Computed values

Crystal & Symmetry & System & Method & Remark & Result \\
\hline
GaN & P6$_{3}$mc, No. 186 & Sb substituting for Ga at an IDB*-type inversion domain boundary on (10-10), in the q = 0 charge state & PBEsol on r²SCAN geometries & not checked against measurements & segregation energy at the site closest to the fault plane (negative = bound) -0.492 eV \\
a-HfF$_{4}$ & - & reaction Hf* + NH3(g) → Hf(NH3)* at a top Hf atom (originally bonded to 6 F), 1.39 nm² slab cell & HSE06-D3(BJ)//r²SCAN+rVV10 & not checked against measurements; one site of one small amorphous model & reaction energy of the ligand's uptake -1.65 eV \\
F-43m GaAs host with carbon incorporated at 3.7% of the arsenic lattice positions (8.1×10²⁰ cm⁻³) & - & periodic neutral impurities, r2SCAN lattice of the undoped host, spin-orbit coupling neglected & r²SCAN & not checked against measurements & no. of itinerant holes per dopant atom 1 \\
gaseous InMe(NCO) & - & name: (isocyanato)(methyl)indium & binary-encounter-Bethe (BEB) theory on Hartree-Fock orbitals with an ωB97M-V threshold & not checked against measurements & total EI cross section (50 eV) 10.0 Å²; total EI cross section (70 eV) 10.9 Å²; total EI cross section (100 eV) 10.9 Å²; total EI cross section (200 eV) 9.10 Å²; total EI cross section (500 eV) 5.63 Å²; total EI cross section (1000 eV) 3.50 Å² \\
HfO$_{2}$ in the polar orthorhombic Pca2_1 structure with W replacing 6.25% of the cations and 3.12% of the cation sites left empty for charge compensation & - & zero stress, one Hf$_{29}$W$_{2}$O$_{64}$ special quasirandom structure (SQS) & r²SCAN & not checked against measurements & a-axis lattice parameter 5.255 Å; lattice parameter b 5.012 Å; c-axis lattice parameter 5.049 Å \\
W/W via interface, bcc (110) on both sides, with 7 H atoms/nm² at the interface & - & layers listed bottom to top, close-packed directions aligned & RPBE & the same calculation in r2SCAN missed its lab check; an idealized interface & W$_{sep}$ at the weakest cut 5.01 J m⁻² \\
As substitutional at the Se site of freestanding single-layer InSe & - & - & HSE06 & such sites, shapes and spins missed their lab check & total spin magnetisation (q = -1) 0.0 μ_B; shortest As–In bond length, charge state -1 2.61 Å; Bader net charge on arsenic in charge state -1 -0.65 e \\
L21 AlScCu$_{2}$ & - & (001)-oriented single crystal, current in the (001) plane at 90° to [110], completely diffuse boundary scattering at the surfaces & r²SCAN + a Boltzmann size-effect model & not checked against measurements; its bulk resistivity comes from a calculation that missed its lab check & thin-film resistivity at 295 K and 5 nm thickness 20.9 μΩ cm; thin-film resistivity at 295 K and 10 nm thickness 17.2 μΩ cm; thin-film resistivity at 295 K and 20 nm thickness 15.2 μΩ cm \\
InGaZnO$_{4}$ (amorphous, low density, 5.53 g/cm³) & - & O atom (neighbours Ga at 1.84 Å (which has 4 O), Zn at 2.04 Å (5 O), In at 2.15 Å (5 O), In at 2.50 Å (5 O); 2.38 Å from the defect) at an O vacancy holding one H (charge +1; as H on metal; the missing O was bonded to 3 Ga and 1 Zn; nearest metals Ga at 2.1 Å, Zn at 2.2 Å, Ga at 2.4 Å, Ga at 2.5 Å and Ga at 3.1 Å) & r²SCAN ΔSCF & not checked against measurements; a learned potential made the glass; the structure isn't a minimum in HSE06; without the cell's charged background, about 0.2 eV higher per unit of positive charge & O 1s binding energy relative to the average for oxygen in the defect-free film 0.36 eV \\
the gas-phase ion-pair formation e⁻ + ZnEt(CF3) → ZnEt⁺ + CF3⁻ + e⁻ & - & - & PBE0-D3(BJ)//ωB97X-D3(BJ) & not checked against measurements & 0 K thermochemical threshold energy 8.45 eV \\
wurtzite AlN with 16.7% Mg and 16.7% Si on the cation sublattice & - & (0001) thin film under +2% biaxial strain, one quasirandom Al$_{32}$Mg$_{8}$Si$_{8}$N$_{48}$ supercell & r²SCAN+rVV10 & not checked against measurements & κ$_{⊥}$ (static, perpendicular to c, fixed strain) 8.53; static dielectric constant parallel to c at constant strain, ε$_{∥}$^S 9.75 \\
α-cristobalite SiO2(101) with 4.9 single silanols per nm² & - & C atom (in C8H13HfO; bonded to 3 H and O) of the adsorbed product of the step O-H* + Hf(MeCp)2Me(OMe) → O-Hf(MeCp)Me(OMe)* + MeCpH, coverage 0.61 per nm² & HSE06 ΔSCF on r²SCAN+rVV10 geometries & not checked against measurements; the product may have lower forms & core-level C 1s binding-energy shift (relative to C bonded to 3 H and O in gaseous Hf(MeCp)2Me(OMe)) 0.22 eV \\
one Mg atom on suspended single-layer 1T-HfS$_{2}$ with a closest-spaced pair of V_S, one per face & - & as-landed position, N$_{sheet}$ = 46 with PBC & HSE06+rVV10 on r²SCAN+rVV10 geometries & - & HOMO energy relative to the vacuum level on the atom's side -4.70 eV; lowest unoccupied molecular orbital (LUMO) energy with respect to the vacuum on the atom's side of the sheet -4.40 eV \\
hydrolytic Si–N scission mediated by aqueous H$_{3}$PO$_{4}$ in a Si(NH$_{2}$)$_{2}$F-NHSiH$_{3}$ cluster representing silicon nitride & - & microsolvated by 3 extra waters, 1 mol/L etchant, associative route & ωB97M-V/C-PCM//B3LYP-D4 & this method missed its lab check & Gibbs free energy of intermediate 6 (adduct) relative to the separated reactants at 25 °C -27.2 kJ/mol; Gibbs energy of the seventh transition state relative to the separated reactants (2 H transfers, 25 °C) -17.4 kJ/mol; free energy of the seventh intermediate, an adduct, with respect to the isolated reactants at 25 °C -66.9 kJ/mol; Gibbs energy of the eighth transition state relative to the separated reactants (Si-N breaks, 25 °C) -33.5 kJ/mol; product-complex free energy at 25 °C, referenced to the free reactants -79.1 kJ/mol \\
aqueous cleavage of the Si-N bond of SiF2-NH in the ring SiF2NH(SiH2NH)2 (a cluster model of silicon nitride) by water & - & associative mechanism, in pure water, 3 extra water molecules treated explicitly & ωB97M-V/SMD//B3LYP-D4 & this method missed its lab check; ωB97M-V's Si-N barriers are far below those from measured etch rates & contribution of the gas-phase electronic energy to Δ‡G at T = 25 °C 9.9 kJ/mol; ΔΔG‡_solv (continuum model, 25 °C) -8.1 kJ/mol; zero-point energy contribution to the Gibbs free energy of activation at 25 °C 3.0 kJ/mol; thermal contribution to the activation enthalpy (excluding zero-point energy) at 25 °C -4.4 kJ/mol; entropy correction (-TΔS) to the Gibbs activation energy at 25 °C 56.3 kJ/mol \\
CCHCHCC(C)O on the (211) surface of iridium & - & - & r²SCAN+rVV10//rev-vdW-DF2 & the same calculation in rev-vdW-DF2 missed its lab check & E$_{form}$ (ref. CH$_{4}$(g), H$_{2}$O(g), H$_{2}$(g)) 7.30 eV \\
Ni$_{12}$Lu$_{2}$P$_{7}$ & P-6, No. 174 & after r2SCAN structural relaxation & HSE06 + Boltzmann transport with a constant relaxation time & the same calculation in r2SCAN missed its lab check on Hall coefficients for a constant mean free path; a component's sign depends on the scattering that is assumed; so anisotropic that a polycrystal's value can lie far from the mean & initial slope dρ_H/dB of the ordinary Hall resistivity for B ∥ a at 295 K (negative if electron-like) 1.82 ×10⁻¹⁰ m³/C; ordinary weak-field Hall coefficient at 295 K with the field along the c axis (negative for electron-like carriers) -1.87 ×10⁻¹⁰ m³/C; directional mean of the ordinary Hall coefficient for ω$_{cτ}$ ≪ 1 at 295 K (R$_{H}$ < 0 for electrons) 0.592 ×10⁻¹⁰ m³/C \\
process e⁻ + SiH(OH) → SiH⁻ + OH (DEA, gas phase) & - & - & PBE0-D3(BJ)//ωB97X-D3(BJ) & not checked against measurements & 0 K thermochemical threshold energy 3.61 eV \\
Si(100)-(2×1) with the dangling bond of every dimer atom saturated by one H & - & Sn atom (in C6H18N3Sn; bonded to 3 N, and to Si of the surface) of the adsorbed product of the step Si-H* + Sn(NMe2)4 → Si-Sn(NMe2)3* + HNMe2, θ = 0.85 nm⁻² & r²SCAN+rVV10 & the product may have lower forms & smallest bonded Sn–N distance 2.03 Å; largest bond length d(Sn–N) 2.05 Å; adsorbate–surface Sn–Si bond length 2.59 Å; vertical position with respect to the top non-H surface atom prior to adsorption 2.5 Å \\
aminated (001) surface of monoclinic HfO$_{2}$ with bridging NH$_{2}$ and OH densities of 3.8 and 3.8 nm⁻², respectively & - & butanethiol adsorbed, in-plane cell area 1.06 nm², pressure of the gas 10 Pa & transition-state theory on HSE06-D3(BJ)//r²SCAN+rVV10 & not checked against measurements; the slab has a lower form & log10 of the equilibrium fractional coverage by the intact molecule at 250 °C, ignoring reactions -5.2 \\
LaPt & Cmcm & averaged over orientations, single crystal with fully diffuse surfaces & RPBE + a Boltzmann size-effect model & not checked against measurements; its bulk resistivity comes from a calculation that missed its lab check & resistivity of a 5 nm wide square wire at 295 K 43.6 μΩ cm; resistivity of a 10 nm wide square wire at 295 K 30.3 μΩ cm; resistivity of a 20 nm wide square wire at 295 K 23.8 μΩ cm; resistivity of a 50 nm wide square wire at 295 K 20.1 μΩ cm \\
2H-AlN & - & C-for-N substitution adjacent to a N vacancy, charge -1, spin 1/2, about Cs symmetry, nucleus: Al with 2 N at 1.90 Å and 1 C at 1.92 Å, 3.15 Å from the atom with the most spin & HSE06 & - & ²⁷Al quadrupolar coupling constant 12.5 MHz; η$_{EFG}$ 0.76; net spin within the atom's Voronoi cell 0.142 electrons; N$_{s}$↑ − N$_{s}$↓ in the atom's PAW sphere 0.019 electrons; atomic p spin population ρ$_{p}$ (PAW sphere) 0.028 electrons; atomic d spin population ρ$_{d}$ (PAW sphere) 0.006 electrons \\
C & Fd-3m & interstitial Mg, charge +2 & r²SCAN & - & isotropic on-site force constant of Mg 58.9 eV/Å² \\
dissociation of Ru(CO)$_{2}$* into Ru(CO)* and CO* on the Ru(0001) surface precovered with CO at 7.9 nm⁻² & - & slab cell with a surface area of 1.02 nm² & rev-vdW-DF2 & this method missed its lab check on clean surfaces' barriers; an adsorbed state may be short-lived; the barrier may be too high, as the path starts above the reactants' lowest state & activation energy from the adsorbed reactant 0.86 eV; reverse activation energy relative to the separately adsorbed products 0.81 eV \\